First-principles data

1. Ni11Sb (No. 129): r²SCAN heat of formation 0.0 eV/atom
2. 2H-tungsten disulfide (No. 194): r²SCAN+rVV10 heat of formation -0.9 eV/atom [experiment: formation enthalpy = -259.4 kJ/mol (hexagonal, 298 K)]
3. calcium hexafluorotitanate (No. 225): r²SCAN heat of formation -3.9 eV/atom
4. WCr2Se5 (No. 173): r²SCAN+rVV10 heat of formation -0.7 eV/atom
5. Nb3ZrLaSr3O12 (No. 15): r²SCAN heat of formation -3.2 eV/atom
6. ZnFeAl2Te6 (P2): r²SCAN+rVV10 heat of formation -0.4 eV/atom
7. Ba3WInP4 (P21/c): r²SCAN heat of formation -0.9 eV/atom
8. CdLi2Ge (No. 129): r²SCAN heat of formation -0.3 eV/atom
9. Mo2ZrO7 (No. 2): r²SCAN+rVV10 heat of formation -2.6 eV/atom
10. YFe (Cmcm): r²SCAN heat of formation 0.1 eV/atom
11. Sr3MgPtO6 (R-3c): r²SCAN heat of formation -2.5 eV/atom
12. Ti2GeTc3O12 (No. 109): r²SCAN+U heat of formation -2.3 eV/atom
13. SrZrSi (Cmcm): r²SCAN heat of formation -0.4 eV/atom
14. MoCoNiS4 (No. 160): r²SCAN+rVV10 heat of formation -0.7 eV/atom
15. GaCoBi2O6 (No. 14), NM calculation: r²SCAN+U+rVV10 heat of formation -1.5 eV/atom
16. Ca2SrBaSi2 (No. 31): SCAN heat of formation -0.5 eV/atom
17. MoCdTe2 (No. 8): r²SCAN+rVV10 heat of formation -0.3 eV/atom
18. Ag3F8 (No. 14): r²SCAN heat of formation -1.2 eV/atom
19. NiYC2 (No. 129): r²SCAN heat of formation -0.3 eV/atom
20. Na2Mg3Pb2 (P42/mcm): r²SCAN heat of formation -0.2 eV/atom
21. Sn3UPm (No. 59): r²SCAN heat of formation -0.5 eV/atom
22. GaSc2B2 (No. 51): r²SCAN heat of formation -0.8 eV/atom
23. TiBaCs2Se5 (No. 62): rev-vdW-DF2 heat of formation -1.3 eV/atom
24. MnTiP (No. 189): r²SCAN heat of formation -1.0 eV/atom